First-principles data

Task: estimate the HSE06 result for AgYOS (space group R3̄m) (with the lattice vectors of YAgOSe) (remark: without LO-TO splitting).
Answer: highest-frequency Γ mode without LO–TO splitting 489 cm-1

Task: estimate the EAM (force field) result for Pd₂Pt (space group Cmcm) (under uniaxial strain of -4.5% in the [001] direction, other dimensions fixed) (remark: without LO-TO splitting).
Answer: highest-frequency Γ mode without LO–TO splitting 232 cm-1

Task: estimate the HSE03+SOC result for Rb₄SSe (space group P4/mmm) ((001) in-plane biaxial strain of +1%) (remark: without LO-TO splitting).
Answer: highest-frequency Γ mode without LO–TO splitting 151 cm-1

Task: estimate the GFN1-xTB (tight binding) result for GeSi₅ (space group C2/m) (remark: without LO-TO splitting).
Answer: highest-frequency Γ mode without LO–TO splitting 440 cm-1

Q: What does optB88-vdW give for HfPtS2Se2 (space group P-3m1) (remark: without LO-TO splitting)?
A: The highest-frequency Γ mode without LO–TO splitting is 312 cm-1.

Q: What does HSE06 give for Pt₆TiIn (space group P4/mmm) (remark: without LO-TO splitting)?
A: The highest-frequency Γ mode without LO–TO splitting is 230 cm-1.

Task: estimate the HSE06 result for Ga4NP2Sb (space group P3m1) (remark: without LO-TO splitting).
Answer: highest-frequency Γ mode without LO–TO splitting 615 cm-1

Task: estimate the HSE06 result for ZnIr₃ (space group Pmmm) (remark: without LO-TO splitting).
Answer: highest-frequency Γ mode without LO–TO splitting 210 cm-1